Simulation summary

r²SCAN run on ZrCrSi (space group I4/mmm) finished: mean Bader charge (Zr) = 1.37 e, mean Bader charge (Cr) = 0.34 e, mean Bader charge (Si) = -1.70 e
r²SCAN run on Zr2CoCuZn (space group P21/m) finished: log moment slope with log volume = 4.25, hydrostatic bulk modulus = 114 GPa
r²SCAN+U+rVV10 run on Fe2GeI8 (space group C2/m) finished: electron density of states mass = 7.0 m_e, effective density of conduction states at 300 K = 4.6e+20 per cm³, distance to the next conduction band of its spin = 0.00 eV, hole mass = 4.7 m_e, hole density of states mass = 5.2 m_e, effective density of valence states at 300 K = 3e+20 per cm³
r²SCAN run on CaPt2O4 (space group P42/mmc) finished: absorption of a small sphere in water (400 to 700 nm) = 35 μm²/μm³, absorption of a small sphere in water (700 to 1350 nm) = 13 μm²/μm³
r²SCAN run on EuSbO2Br (space group Cmcm), 151Eu nuclear gamma resonance (NGR) spectrum finished: isomer shift against EuF3 (Eu) = -13.5 mm/s, quadrupole coupling (Eu) = 6.58 mm/s, field gradient Vzz (Eu) = 5.23 ×10²¹ V/m², field gradient's asymmetry (Eu) = 0.19
r²SCAN run on La2Pd3InSn4 (space group P-4m2) finished: interband ε2 (3 eV) = 12, interband ε2 (5 eV) = 8.2
r²SCAN run on Gd3IO8 (space group Cmcm) finished: mean electron mass = 0.87 m_e
r²SCAN+rVV10 run on NaTlNpS3 (space group P21/m) finished: mean electron mass = 8.70 m_e
r²SCAN run on La2Ir2Si2C (space group C2/m) finished: elastic constant (C11) = 246 GPa, elastic constant (C12) = 66.7 GPa, elastic constant (C13) = 40.8 GPa, elastic constant (C22) = 233 GPa, elastic constant (C23) = 89.6 GPa, elastic constant (C33) = 170 GPa
r²SCAN run on ZrTiNi2 (space group Amm2) finished: interband ε2 (3 eV) = 18, interband ε2 (5 eV) = 9.0
r²SCAN run on La2Ni4SnAs3 (space group P-4m2) finished: resistivity times mean free path along worst axis = 28.6 ×10⁻¹⁶ Ω m²
r²SCAN run on Fe2CoAl2B2 (space group Cmmm) finished: theoretical band gap = 0.00 eV